DFT results

| Compound | Case | Theory | Au-N distance [Å] |
|---|---|---|---|
| gaseous Au(NH3)⁻ | singlet, in loosely held pieces, anion of: amminegold | ωB97X-D3(BJ) | 3.607 |